Computed values

A neutral native Nb interstitial (Nbᵢ) in NbW₂MoS₈ (Pmm2, #25) (24-atom cell, chemical potentials of the pure elements) was studied in rSCAN (remark: doubtful: it includes the strain energy of another functional's geometry), where its formation energy equals 0.12 eV.

A neutral native Ge interstitial (Geᵢ) in SnGeO₄ (C2/m, #12) (36-atom cell, chemical potentials of the pure elements) was studied in vdW-DF2 (remark: doubtful: it includes the strain energy of another functional's geometry), where its formation energy equals -3.04 eV.

A neutral P interstitial in Ga4Al4P5As3 (Pmm2) (32-atom cell, from the pure elements) was studied in LDA (remark: doubtful: it includes the strain energy of another functional's geometry), where its formation energy equals 2.80 eV.

Neutral Pt on the Se site (Pt_Se) (site 1 of 4) in TaPt₃Se₈ (P3̄m1, #164) (36-atom cell, chemical potentials of the pure elements) was studied in r²SCAN+D3(BJ)-ATM, where its formation energy equals 1.73 eV.

Within PET-MAD-S 1.6 (machine-learned potential), a neutral missing Cu atom (v_Cu) in Ag₃Cu (P4/mmm, #123) (Cu-rich limit, 32-atom supercell) is found to have a formation energy of 0.48 eV.

A neutral Sn vacancy in Zr6PdSn2 (P31m) (27-atom cell, from the pure elements) was studied in r2SCAN, where its formation energy equals 3.91 eV.

Within PBEsol, a neutral Pt vacancy (site 3 of 4) in YSc2Pt9 (P4/mmm) (24-atom cell, from the pure elements) is found to have a formation energy of 2.45 eV.

A neutral missing Se atom (v_Se) (site 1 of 3) in Ti₂Mo₂S₅Se₃ (P3m1, #156) (36-atom cell, chemical potentials of the pure elements) was studied in rev-vdW-DF2, where its formation energy equals 2.99 eV.

Within PBEsol, neutral Al on the Mg site (Al_Mg) (site 3 of 3) in Mg₃GaAlN₄ (Cc, #9) (36-atom cell, chemical potentials of the pure elements) is found to have a formation energy of 1.61 eV.

A neutral missing C atom (v_C) (site 2 of 2) in Ta₅Nb₃C₂N₂ (P3m1, #156) (48-atom cell, chemical potentials of the pure elements) was studied in rMS-RPBEl (remark: doubtful: it includes the strain energy of another functional's geometry), where its formation energy equals 2.85 eV.

Neutral Hf on the Fe site (Hf_Fe) (site 2 of 3) in Hf₆Fe₅Ni (Immm, #71) (24-atom cell, chemical potentials of the pure elements) was studied in AM05 (remark: doubtful: it includes the strain energy of another functional's geometry), where its formation energy equals 2.41 eV.

A neutral missing Na atom (v_Na) in NaNbS₆ (Cc, #9) (32-atom cell, chemical potentials of the pure elements) was studied in PBEsol, where its formation energy equals 2.69 eV.

Within SevenNet-l3i5 (machine-learned potential), a neutral missing Al atom (v_Al) (site 1 of 4) in CuAl₇ (P4/mmm, #123) (Al-rich limit, 32-atom supercell) is found to have a formation energy of 0.18 eV.

Within r2SCAN, a neutral missing Cu atom (v_Cu) in Ba₃RuCu₂O₉ (P3̄m1, #164) (30-atom cell, chemical potentials of the pure elements) (remark: doubtful: the cells may be in different spin or electronic states, so their differences needn't come from the stated change) is found to have a formation energy of 3.07 eV.

Within HSE06, neutral Ge on the Si site (Ge_Si) (next to 5 Pt, 2 Si and 1 Ti) in TiPt₃Si₃Ge (Pm, #6) (32-atom cell, chemical potentials of the pure elements) (remark: doubtful: it includes the strain energy of another functional's geometry) is found to have a formation energy of 0.37 eV.

Within HSE06, a neutral missing Fe atom (v_Fe) in Na₂NiFeF₇ weberite (44-atom cell, chemical potentials of the pure elements) (remark: not the ground state; doubtful: it includes the strain energy of another functional's geometry) is found to have a formation energy of 11.93 eV.

Within r2SCAN, a neutral missing Au atom (v_Au) in Rb₂KAu₃Bi₂ (R3̄m, #166) (32-atom cell, chemical potentials of the pure elements) (remark: doubtful) is found to have a formation energy of 0.70 eV.

Within MACE-MPA-0 (machine-learned potential), a neutral missing Pd atom (v_Pd) (site 1 of 3) in Ca₂Pd₄CuAs₃ (P4̄m2, #115) (30-atom cell, chemical potentials of the pure elements) is found to have a formation energy of 1.07 eV.

Within r²SCAN+D4, a neutral missing Li atom (v_Li) (site 1 of 3) in Li₃LaAt₆ (C2, #5) (30-atom cell, chemical potentials of the pure elements) (remark: doubtful: it includes the strain energy of another functional's geometry) is found to have a formation energy of 3.22 eV.

Within LDA, a neutral Zn vacancy (site 2 of 7) in Zn7S5SeTe (R3m) (42-atom cell, from the pure elements) (remark: doubtful: it includes the strain energy of another functional's geometry) is found to have a formation energy of 2.45 eV.

A neutral native Hf interstitial (Hfᵢ) in Mg₃Hf₃Zr (P6₃/m, #176) (28-atom cell, chemical potentials of the pure elements) was studied in PBEsol, where its formation energy equals 2.51 eV.

Within PBEsol, a neutral missing Rh atom (v_Rh) (10-fold site) in Rh₅Sn₇ (I4mm, #107) (Sn-rich limit, 36-atom supercell) is found to have a formation energy of 0.38 eV.

Neutral Rh on the Nb site (Rh_Nb) (site 1 of 3) in Nb₇Rh (R3̄m, #166) (Nb-rich limit, 32-atom supercell) was studied in LDA (remark: doubtful: it includes the strain energy of another functional's geometry), where its formation energy equals 0.88 eV.

A neutral Al vacancy in PtCu2Al (P4/mmm) (32-atom cell, from the pure elements) was studied in r2SCAN, where its formation energy equals 1.75 eV.

A neutral missing La atom (v_La) in SrLaAuGe (F4̄3m, #216) (32-atom cell, chemical potentials of the pure elements) was studied in optPBE-vdW (remark: doubtful: it includes the strain energy of another functional's geometry), where its formation energy equals 2.73 eV.

A neutral N interstitial in Nb2V2CN3 (P3m1) (32-atom cell, from the pure elements) was studied in PET-OMat-S (machine-learned potential), where its formation energy equals 3.90 eV.

Neutral Sb on the As site (Sb_As) in Al₆PAsSb₄ (P1, #1) (48-atom cell, chemical potentials of the pure elements) was studied in LDA (remark: doubtful: it includes the strain energy of another functional's geometry), where its formation energy equals 0.54 eV.

Neutral Ag on the Pd site (Ag_Pd) (site 3 of 7) in RhPd₁₄Ag (Amm2, #38) (48-atom cell, chemical potentials of the pure elements) was studied in r2SCAN (remark: doubtful), where its formation energy equals 0.02 eV.

Within r2SCAN, neutral Ti on the Hf site (Ti_Hf) in a sheet of HfTiSSe₃ (36-atom cell, chemical potentials of the pure elements) is found to have a formation energy of 0.75 eV.

Neutral N at an interstitial site (Nᵢ) in Co₂NiAl₃ (P4/mmm, #123) (24-atom cell, chemical potentials of the pure elements) was studied in SCAN (remark: doubtful: it includes the strain energy of another functional's geometry), where its formation energy equals 1.61 eV.

Within MACE-MPA-0 (machine-learned potential), a neutral native C interstitial (Cᵢ) in Y₅CS₅ (P1̄, #2) (33-atom cell, chemical potentials of the pure elements) is found to have a formation energy of -0.24 eV.

A neutral Ge vacancy in LaCoGe (P4/nmm) (24-atom cell, from the pure elements) was studied in OFR2 (remark: doubtful: it includes the strain energy of another functional's geometry), where its formation energy equals 3.45 eV.